Calculated properties

Formula & Case & Functional & Remark & Result \\
\hline
amorphous In-Ga-Zn oxide (In:Ga:Zn = 10:1:1) & O atom (bonded to 3 In at 2.08 to 2.10 Å), defect-free, quenched sample 7 & HSE06 on r²SCAN geometries & such values missed their lab check; a learned potential made the glass & ¹⁷O quadrupolar coupling constant C_Q 4.71 MHz \\
amorphous In-Ga oxide (In:Ga = 3:1) & O atom (bonded to 2 In and 1 Ga at 1.85 to 2.07 Å), defect-free, quenched sample 8 & DFT-r2SCAN & such values missed their lab check; a learned potential made the glass & ¹⁷O quadrupolar coupling constant C_Q 4.13 MHz; quadrupolar asymmetry 0.14 \\
amorphous oxide with a metal composition of In:Ga:Zn = 4:1:1 & O atom (bonded to 2 In and 1 Ga; to 3 In without the defect; 3.83 Å from the defect) at interstitial H (charge +1; as a hydroxyl; nearest metals Ga at 2.6 Å, In at 2.6 Å, In at 2.8 Å, In at 3.0 Å and In at 3.3 Å) & DFT-r2SCAN & such values missed their lab check; a learned potential made the glass; the structure isn't a minimum in HSE06; includes a lasting rearrangement of the glass & ¹⁷O quadrupolar coupling constant C_Q 4.77 MHz; quadrupolar asymmetry 0.77 \\
amorphous oxide with a metal composition of In:Ga:Zn = 3:1:1 & O atom (bonded to 3 In; to 3 In and 1 Ga without the defect; 1.93 Å from the defect) at an O vacancy (charge +2; the missing O was bonded to 2 In and 1 Ga; nearest metals Ga at 2.1 Å, In at 2.2 Å, In at 2.3 Å, In at 3.1 Å and Zn at 3.4 Å) & HSE06 on r²SCAN geometries & such values missed their lab check; a learned potential made the glass & ¹⁷O quadrupolar coupling constant C_Q 5.30 MHz \\